an extra Ir atom in organosilicate glass (SiCOH) with one methyl group to each Si, charge +2, mean over cells' lowest sites
functional: r2SCAN
remark: this method missed its lab check; the glass is a bond-switching model
minimum interatomic distance to Ir: 2.03 angstrom

amorphous Ga2O3, O atom (of a hydroxyl; neighbours Ga at 1.92 Å (which has 5 O), Ga at 1.96 Å (3 O); H at 0.976 Å; 0.98 Å from the defect) at interstitial H (charge -1; as a hydroxyl; nearest metals Ga at 2.4 Å, Ga at 2.5 Å, Ga at 2.7 Å, Ga at 2.9 Å and Ga at 3.2 Å)
functional: HSE06 ΔSCF on r2SCAN geometries
remark: a learned potential made the glass; metals trap two of the electrons; includes a lasting rearrangement of the glass; without the cell's charged background, about 0.2 eV higher per unit of positive charge
XPS chemical shift ΔEb of the O 1s level relative to its mean in the defect-free film: 1.06 eV

bond-breaking step HCHO* → HCO* + hydrogen adatom on ruthenium (0001) with a preadsorbed PF3 density of 2.9 nm⁻², 1.02 nm² surface supercell
functional: harmonic transition-state theory on r2SCAN+rVV10//rev-vdW-DF2
remark: the same calculation in rev-vdW-DF2 missed its lab check on clean surfaces' barriers; any barrier to entering the layer is left out
common logarithm of the reaction probability per surface collision from the gas phase at 300 °C, layer blocking not included: 0.0

a-Al2O3 with an areal fluorine density of 7.2×10¹⁴ cm⁻², ligand transfer F* + AlCl3 → Cl* + AlFCl2, which hands Cl to a top Al atom (originally bonded to 2 O and 2 F), surface unit cell of 1.11 nm²
functional: RPBE//r2SCAN+rVV10
remark: r2SCAN+rVV10 missed its lab check on barriers; one patch of a glass that a learned potential made; the barrier may be largely the molecule's release from another site; the surface is metastable, as it has a lower form
forward activation barrier starting from the adsorbed reactant: 0.89 eV
ETS relative to the separated reactants: -0.03 eV
Ea,rev (from the adsorbed products): 0.75 eV
effective barrier including desorption, defined as the largest rise from any state to a later state: 0.99 eV

single F adatom on clean ZrN(100)
functional: r2SCAN+rVV10
remark: the program warned about an electronic state
closest Zr separation at the energetically most favourable adsorption site: 1.96 angstrom
adatom height at the lowest-energy site, relative to the outermost atom of the clean surface: 2.11 angstrom
Bader charge in the most favourable adsorption site: -0.76 e
adatom local spin magnetic moment, magnitude, by Hirshfeld analysis at the energetically most favourable site: 0.00 μ_B

gas-phase dissociative ionization e⁻ + NiCl2(NHMe2) → NiCl2 + HNMe2⁺ + 2 e⁻
functional: CCSD(T)//ωB97X-D3(BJ)
remark: not checked against measurements
reaction threshold energy from thermochemistry at 0 K: 9.86 eV

bromellite (beryllia), interstitial ruthenium (Ru(i)) diffusion, path: the lowest for long-range travel within one plane, charge +1
functional: r2SCAN
remark: not checked against measurements
migration energy: 1.19 eV

bare Al(111) surface, ordered monolayer of C6H6O (R-OH → RO* + ½ H2, R = phenyl), molecules packed at 4.15 per nm², 2 to a cell
functional: r2SCAN+rVV10 on rev-vdW-DF2 geometries
remark: not checked against measurements
WF of the uncoated surface: 4.15 eV